Na2Zn2CSe (P4mm) (+1.2% uniaxial strain along [001]) was studied in RPBE+D3, where its mean electron effective mass equals 0.12 m_e. Within DFT (PBE), SrPbTi2O6 (I-42m) (remark: doubtful) is found to have a mean electron effective mass of 0.65 m_e. Pb3Ti2SnO9 (P4mm) was studied in r2SCAN+rVV10, where its mean electron effective mass equals 0.82 m_e. Within r2SCAN+SOC, a two-dimensional (2D) nanosheet of Sn2SbPCl2 is found to have a mean electron effective mass of 0.14 m_e. Pb3ZrTi2O9 (Pmm2) (-1.5% (100) biaxial strain) was studied in DFT (LDA) (remark: doubtful), where its mean electron effective mass equals 0.95 m_e. LaYAl2O6 (R32) (+2% biaxial strain in the (0001) plane) was studied in DFT (PBE), where its mean electron effective mass equals 1.53 m_e. CdCO3 (Pnma) was studied in DFT (PBE), where its mean electron effective mass equals 0.57 m_e. BiSbSe3 (Cc) (+1% (100) biaxial strain) was studied in WC (remark: doubtful: the gap is so narrow that the bands may be inverted), where its mean electron effective mass equals 0.45 m_e. Within GFN1-xTB (tight binding), Mo4S7Se (P3m1) (-0.5% biaxial strain in the (0001) plane) (remark: doubtful: it relaxed to a cell whose proportions differ from the given one's by over 8%) is found to have a mean electron effective mass of 0.82 m_e. KAsO2 (R-3m) was studied in DFT (r2SCAN), where its mean electron effective mass equals 0.37 m_e. orthorhombic LaInO3 (Pnma) (under uniaxial strain of -1.5% in the [010] direction) was studied in DFT (PBE), where its mean electron effective mass equals 0.47 m_e. PbTi2SnO6 (P4mm) (+1.5% (110) biaxial strain) was studied in GLLB-SC (remark: doubtful), where its mean electron effective mass equals 1.27 m_e. tetragonal PbTiO3 (P4mm) was studied in DFT (PBEsol) (remark: doubtful), where its mean electron effective mass equals 0.77 m_e. Within DFT (PBE), YAl4BN6 (P3m1) (at 6 GPa) (remark: doubtful) is found to have a mean electron effective mass of 1.99 m_e. Within DFT (LDA), Ba2BiTaO6 (Amm2) (starting from the Amm2 structure) (remark: doubtful) is found to have a mean electron effective mass of 5.14 m_e. KLaZr2O6 (P4/mmm) (2.5 GPa) was studied in DFT (PBEsol), where its mean electron effective mass equals 0.55 m_e. Within GFN1-xTB (tight binding), AlB3N3P (Imm2) (at 4.5 GPa) (remark: doubtful) is found to have a mean electron effective mass of 0.89 m_e. CuMgHBr2 (P2/m) was studied in DFT (PBEsol), where its mean electron effective mass equals 0.45 m_e. Rb3Na2Br5 (I4/mmm) (+4.5% biaxial strain in the (001) plane, other dimensions held) was studied in DFT (PBE), where its mean electron effective mass equals 0.41 m_e. A two-dimensional (2D) nanosheet of ScSbSeSTe (both in-plane lattice constants changed by +2%) was studied in DFT (PBE), where its mean electron effective mass equals 0.34 m_e. Within DFT (LDA), RbGaSiO4 (P63) is found to have a mean electron effective mass of 0.44 m_e. Zn2PI (P3m1) was studied in PBE+D3(BJ), where its mean electron effective mass equals 0.18 m_e. ordered Si0.5Ge2.5N4 (Pm) (-3% (001) biaxial strain) was studied in LAK, where its mean electron effective mass equals 0.32 m_e. CdHgZnSe3 (P3m1) was studied in SCAN, where its mean electron effective mass equals 0.04 m_e. Li2GaScO4 (C2/m) was studied in DFT (LDA), where its mean electron effective mass equals 0.47 m_e. ordered Sc0.5In0.25Ga0.125Al0.125N (Cm) (under uniaxial strain of +1.5% in the [010] direction) was studied in DFT (LDA) (remark: doubtful), where its mean electron effective mass equals 0.43 m_e. Within DFT (LDA), AuAlSe2 (Pmn21) (under uniaxial strain of +2.4% in the [100] direction) is found to have a mean electron effective mass of 0.29 m_e. K3Ca2SbO6 (Fddd) (sheared by +2.25% between the [001] and [010] axes) was studied in DFT (PBEsol), where its mean electron effective mass equals 0.44 m_e. SnC2O6 (C222) was studied in DFT (PBEsol), where its mean electron effective mass equals 0.65 m_e. Within LAK, ScInBN3 (P3m1) is found to have a mean electron effective mass of 0.41 m_e. BaHgPbSe3 (P-6) was studied in DFT (PBEsol), where its mean electron effective mass equals 0.63 m_e. Within DFT (r2SCAN), a two-dimensional (2D) nanosheet of WSSe (both in-plane lattice constants changed by -2%) is found to have a mean electron effective mass of 0.60 m_e.